Calculated properties

Q: What does rev-vdW-DF2 give for Ru(Me-amd)2(CO)2 adsorbed on Ru(0001) precovered with 1.9 Me-amd per nm² (1.59 nm² cell, Me-amd: N,N'-dimethylacetamidinate)?
A: The maximum Ru–N bond distance in the adsorbate is 2.19 angstrom, the maximum Ru–C bond distance in the adsorbate is 2.16 angstrom and the maximum C–O bond distance in the adsorbate is 1.22 angstrom.

Task: estimate the r2SCAN result for an In atom (bonded to 5 O; 3.50 Å from the defect) at an O vacancy (charge +2; the missing O was bonded to 2 In, 1 Ga and 1 Zn; nearest metals In at 2.0 Å, Ga at 2.1 Å, In at 2.6 Å, Zn at 2.8 Å and Zn at 3.2 Å) in amorphous mixed oxide of indium, gallium and zinc in the atomic proportions 3:1:2 (remark: not checked against measurements; a learned potential made the glass; includes a lasting rearrangement of the glass; without the cell's charged background, about 0.2 eV higher per unit of positive charge; with the core hole its sign may differ).
Answer: initial-state ΔBE(In 1s) vs. the In mean in the defect-free film 0.01 eV and ΔE_B(In 1s, initial state) with respect to the same site in the defect-free cell 0.02 eV

Task: estimate the rev-vdW-DF2//r²SCAN+rVV10 result for the etch step (*N)2(*NH)SiF + H2O(g) → (*N)(*NH)SiF(OH) + *NH (H2O breaking the Si-N back bond (to *N)) on amorphous Si3N4 with 4.3 F and 4.3 NH per nm² (at the Si that starts bonded to F at 1.59, N at 1.69, N at 1.80 and N at 1.84 Å, whose 1.84 Å bond breaks, 1.16 nm² cell) (remark: r2SCAN+rVV10 missed its lab check on barriers; its edge-sharing tetrahedra may be unusually reactive; one patch of a glass that a learned potential made; one site of one small amorphous model; the surface is metastable, as it has a lower form).
Answer: activation energy from the adsorbed state 1.25 eV, TS energy relative to isolated reactants 0.68 eV and backward barrier 2.39 eV

Q: What does rev-vdW-DF2 give for SiCl4 adsorbed on Si-terminated IrSi(011) (axes b < a < c) precovered with 3.8 PF3 per nm² (1.57 nm² surface supercell)?
A: The net Bader charge of the adsorbate is 0.03 e, the ΔΦ (after minus before adsorption) is -0.06 eV and the highest-frequency harmonic mode of the adsorbate is 590 cm⁻¹.

Q: What does r²SCAN+rVV10 give for a rearranged form of α-cristobalite SiO2(101) with NH2, after replacing 1.2 NH2 per nm² by F (1.63 nm² cell) (remark: from a provisional projection; the surface is metastable, as it has a lower form)?
A: The mean F-Si ICOHP for added F bonded to 1 Si is -8.92 eV and the mean BO(F–Si) by ICOBI, added F bonded to 1 Si is 0.66.

Q: What does HSE06 on r²SCAN+rVV10 geometries give for HfO₂ (polar orthorhombic Pca2₁) doped with Er on 6.25% of the cation sublattice and charge-balanced by vacancies on 1.56% of O sites (film orientation (001), biaxial strain +2%, one Hf₃₀Er₂O₆₃ SQS, switching path: uniform, via tetragonal) (remark: not checked against measurements; the tetragonal structure is no minimum here, so the path may pass by others)?
A: The energy barrier to polarisation reversal, ΔE_b is 51.5 meV per formula unit.

Task: estimate the ωB97X-D3(BJ) result for the gas-phase ligand-exchange reaction BCl(CH₃)₂ + Al(CH₃)₃ → B(CH₃)₃ + Al(CH₃)₂Cl.
Answer: entropy change from separated reactants to the transition state on the singlet potential energy surface at 298 K and 1 bar -194.4 J/(mol K) and change in zero-point energy on going from the free reactants to the singlet transition state 8.5 kJ/mol

Task: estimate the TASK on r²SCAN geometries result for chlorine-doped cubic-phase ZnS (F-43m) (Cl on 1.56% of S sites, 4.0×10²⁰ Cl atoms per cm³) (neutral dopants in a periodic supercell, undoped r2SCAN lattice parameters, without SOC) (remark: not checked against measurements).
Answer: VBM shift upon doping, with host-core alignment -0.023 eV, remaining spectral weight at the top of the valence band 97 %, proportion of the VBM wavefunction residing on Cl 0.2 %, doping-induced conduction band edge shift (aligned at the host cores) -0.074 eV, unfolded spectral weight of the conduction band minimum 98 % and projection of the CBM state onto Cl 1.1 %

Q: What does r²SCAN on HSE06 geometries give for In on Ga's site next to a vacancy of N in wurtzite GaN in P63mc (charge +2, spin 1/2, about Cs symmetry, nucleus: Ga with 4 N at 1.92 to 1.99 Å, 6.33 Å from the atom with the most spin, mean of 2 alike)?
A: The C_Q(⁶⁹Ga) is 14.4 MHz and the N↑ − N↓ in the atom's Voronoi cell is 0.003 electrons.

Q: What does r2SCAN give for an O atom (bonded to 1 In and 3 Ga; 2.80 Å from the defect) at interstitial H (charge -1; as H on metal; nearest metals Ga at 1.7 Å, In at 2.1 Å, Ga at 2.5 Å, Ga at 3.1 Å and Ga at 3.4 Å) in non-crystalline In-Ga oxide of metal composition In:Ga = 1:2 (remark: such values missed their lab check; a learned potential made the glass; usually not the lowest form at this charge)?
A: The ¹⁷O C_Q is 1.36 MHz and the asymmetry parameter of the nuclear quadrupole interaction is 0.69.

Task: estimate the r2SCAN result for an O atom (bonded to 1 Ga and 3 Zn; 2.86 Å from the defect) at an O vacancy with one H 2.5 Å away (charge -1; as H on metal; the missing O was bonded to 1 Ga and 2 Zn; the metals nearest to the vacant site are Ga at 1.6 Å, Zn at 1.7 Å, Zn at 2.2 Å, Ga at 2.9 Å and Ga at 3.3 Å) in non-crystalline Ga-Zn oxide of metal composition Ga:Zn = 1:1 (remark: such values missed their lab check; a learned potential made the glass; metals trap two of the electrons).
Answer: ¹⁷O C_Q -1.93 MHz and asymmetry parameter of the nuclear quadrupole interaction 0.73

Q: What does ωB97M-V/SMD//B3LYP-D4 give for the first intermediate in the aqueous cleavage of the Ge-Ge bond of Ge(OH)2-Ge on an edge of a ten-atom cage cut from germanium and capped with H, as on a (100) face (a cluster model of germanium) by OH⁻ (3 further explicit waters, etchant at 1 mol/L, associative path; at this point: adduct)?
A: The Ge(central)–Ge(leaving) Wiberg index is 0.90, the IAO-derived charge of the germanium center is 0.97 e and the leaving-germanium IAO charge is 0.00 e.

Q: What does PBEsol give for Ce-doped polar orthorhombic ZrO₂ (Pca2₁) with Ce on 12.5% of cation sites ((111) film under -2% biaxial strain, one quasirandom Zr₂₈Ce₄O₆₄ supercell, lowest of the unconstrained polarization-reversal paths found, 32 f.u. reversed) (remark: not checked against measurements)?
A: The energy barrier to polarisation reversal, ΔE_b is 6.5 meV per formula unit.

Q: What does r²SCAN+rVV10 give for a Pca2_1 Hf₀.₅Zr₀.₅O₂(111) ferroelectric capacitor with Pt(111) electrodes under short-circuit boundary conditions (10 cation planes thick, ordered alloy, fcc Pt strained to fit the film, abrupt single-domain model, polarization relative to cubic fluorite, at the interface P points away from) (remark: not checked against measurements; an electrode reconstructed)?
A: The N_contacts/A for O(film)–Pt(electrode) is 6.6 per nm², the closest O(film)···Pt(electrode) contact is 2.02 angstrom, the average O(film)–Pt(electrode) contact distance is 2.10 angstrom, the N_contacts/A for Hf(film)–Pt(electrode) is 13.3 per nm², the closest Hf(film)···Pt(electrode) contact is 3.05 angstrom and the average Hf(film)–Pt(electrode) contact distance is 3.45 angstrom.

Task: estimate the HSE06 result for the point defect Sr_{Ge} in Ge₄SeS₃ in No. 2 (ordered alloy, Wyckoff position 2i, CN = 3 (S), d_avg = 2.44 Å, Δμ = 0 relative to the pure elements) (remark: not checked against measurements).
Answer: formation energy for E_F in the middle of the band gap -3.73 eV, preferred defect charge q with the electron chemical potential at mid-gap 0.00 e and E_form at the VBM (q = 0) -3.73 eV

Q: What does r2SCAN give for diffusion of the interstitial B along the Σ11 (113)[1-10] symmetric tilt grain boundary in fluorite CoSi2 (remark: not checked against measurements; the defect's lowest form includes an antisite, and might come apart; some host atoms leave their sites in the lowest form)?
A: The segregation energy referenced to the identical defect in bulk CoSi₂ (negative values favor segregation) is 0.05 eV.

Task: estimate the optB88-vdW//rev-vdW-DF2 result for HCOO adsorbed on Rh(211) precovered with 1.7 acac per nm² (1.78 nm² cell, acac: acetylacetonate) (remark: the same calculation in rev-vdW-DF2 missed its lab check on clean surfaces; the clean surface's cell may differ in width).
Answer: change in adsorption energy relative to the clean surface (positive = weaker binding) -0.02 eV

Q: What does PBEsol on HSE06 geometries give for the point defect Sc_{Hf} in hafnon (hafnium(IV) silicate) (charge +1, spin 1, about C1 symmetry, nucleus: Si with 4 O at 1.60 to 1.71 Å, 1.71 Å from the atom with the most spin) (remark: a lower, rearranged state exists)?
A: The N↑ − N↓ in the atom's Voronoi cell is -0.006 electrons.

Q: What does rev-vdW-DF2//r²SCAN+rVV10 give for the reaction H(g) → H(surface) on H-covered GaAs(110) at a coverage of 1.5 H atoms/nm², starting from the clean surface (surface unit cell of 1.35 nm²) (remark: r2SCAN+rVV10 missed its lab check on metals)?
A: The mean differential reaction energy over the range from zero to this coverage is -2.43 eV.

Q: What does HSE06 give for the point defect Re_{Ti} in tetragonal strontium titanium trioxide (net spin moment: 0 μB for charge +3, 1 μB for charge +2) (remark: depends on the cell's size; may include a distortion of the host itself; such energies were too low in their lab check)?
A: The vertical emission energy for radiative capture of an electron by the defect in charge state +3 is 0.33 eV, the vertical photoionization energy for electron emission from charge state +2 is 2.23 eV, the vertical emission energy for radiative hole capture at charge state +2 is 1.13 eV and the vertical optical transition energy for hole ionization at q = +3 is 3.02 eV.

Q: What does DD-PBE0 on HSE06 geometries give for the (Vac_{N}–Si_{B}) defect complex in cubic boron nitride (q = 0, S = 1, approx. C3v)?
A: The total net spin on boron atoms is 1.23 electrons, the total net spin on nitrogen atoms is 0.41 electrons and the total net spin on silicon atoms is 0.36 electrons.

Q: What does HSE06 on r²SCAN geometries give for a Ga atom (neighbours O at 1.81, 1.86 and 1.91 Å; H at 1.54 Å; nearest metal Ga at 2.95 Å; 1.54 Å from the defect) at an O vacancy with one H 3.2 Å away (charge -1; as H on metal; the missing O was bonded to 1 In and 2 Ga; the metals nearest to the vacant site are In at 1.7 Å, Ga at 1.7 Å, Ga at 2.2 Å, Ga at 2.6 Å and Ga at 3.5 Å) in non-crystalline In-Ga oxide of metal composition In:Ga = 1:1 (remark: such values missed their lab check; a learned potential made the glass; metals trap two of the electrons, and in HSE06 such forms are almost never as stable as charge +1; includes a lasting rearrangement of the glass)?
A: The ⁷¹Ga quadrupolar coupling constant C_Q is -23.9 MHz and the asymmetry parameter of the nuclear quadrupole interaction is 0.28.

Task: estimate the G0W0@ωB97X-D3(BJ)//ωB97X-D3(BJ) result for gaseous PI (name: phosphorus monoiodide) (remark: not checked against measurements).
Answer: BE of occupied level 1 (levels counted from the highest, degeneracies grouped) 9.0 eV, BE of occupied level 2 (levels counted from the highest, degeneracies grouped) 10.6 eV, BE of occupied level 3 (levels counted from the highest, degeneracies grouped) 11.4 eV, BE of occupied level 4 (levels counted from the highest, degeneracies grouped) 11.5 eV, BE of occupied level 5 (levels counted from the highest, degeneracies grouped) 12.0 eV and BE of occupied level 6 (levels counted from the highest, degeneracies grouped) 16.7 eV

Task: estimate the HSE06 ΔSCF on r²SCAN+rVV10 geometries result for a surface Si atom (bonded to 3 Ge, and to O of the adsorbate; 1.6 Å below the adsorbate-free surface's top heavy atom) beside adsorbed atomic O on bare Si₀.₅Ge₀.₅(100) slab with surface dimers buckled in a p(2 × 2) pattern (coverage 0.82 × 10¹⁴ cm⁻²) (remark: one random arrangement of the alloy; a bond of the surface opens).
Answer: Si 2p3/2 BE (vs. E_vac of the adsorbate-free surface, one-point calibration to experiment) 104.94 eV and Si 2p3/2 binding energy shift relative to the substrate peak 0.71 eV